Crystal	Symmetry	Case	Method	Remark	Result	measured
YSH	P$\bar{6}$m2	-	LDA	-	atomic volume 14.2 Å³ per atom	-
FeCo$_{2}$Ga$_{3}$	P4/mmm	biaxially strained by +1% in the (001) plane	MVS	doubtful: the cells may be in different spin or electronic states, so their differences needn't come from the stated change	DOS within ~0.2 eV of E$_{F}$ 0.767 states/eV per atom; spin polarization near E$_{F}$ -33.73 %; largest local spin magnetic moment μ$_{spin}$ 2.269 μB	-
Hf$_{3}$S$_{5}$Te	P3m1	biaxially strained by +2.4% in the (0001) plane	r2SCAN+rVV10	-	DOS within ~0.2 eV of E$_{F}$ 0.167 states/eV per atom	-
Lu$_{4}$CuIn$_{3}$	P4/mmm	-	PET-OMat-S (machine-learned potential)	-	minimum optical phonon frequency ω$_{min}$ at the Γ point (imaginary modes negative) 41.75 cm-1	-
In4AlP2Sb3	C2	+5.4% shear strain between [001] and [010]	r²SCAN	-	m$_{e}$* 0.05 mₑ	-
gamma-InSe	R3m	biaxially strained by -1.2% in the (10$\bar{1}$0) plane	rev-vdW-DF2	-	atomic volume 29.3 Å³ per atom	-
Sr$_{2}$RhCdN	P4/mmm	-1% [001] uniaxial strain	LDA	-	DOS within ~0.2 eV of E$_{F}$ 0.373 states/eV per atom; strain energy per atom 1.911 meV per atom; uniaxial stress σ (positive in tension) -2.791 GPa	-
RuRh$_{4}$Ni$_{5}$	P3m1	-	r²SCAN	-	DOS within ~0.2 eV of E$_{F}$ 1.450 states/eV per atom; spin polarization near E$_{F}$ -41.96 %; largest local spin magnetic moment μ$_{spin}$ 0.959 μB	-
Al2Se3	Pna21	+1.6% uniaxial strain along [100], other dimensions held	TPSSh	-	calculated band-gap energy 1.75 eV	unstrained Al2Se3 (α): band gap = 3.1 eV
Ga$_{2}$BAs$_{2}$Sb	P3m1	-	PBEsol	-	formation enthalpy 0.06 eV atom⁻¹	-
MgAg2SiS2TeSe	Cc	-	HSE06	-	calculated smallest valence-to-conduction band gap at the same k-point 1.410 eV; median energy of optical transitions 5.295 eV	-
SnSi$_{5}$	R32	-	PBEsol	doubtful: the gap is so narrow that the bands may be inverted	m$_{e}$* 0.27 mₑ	-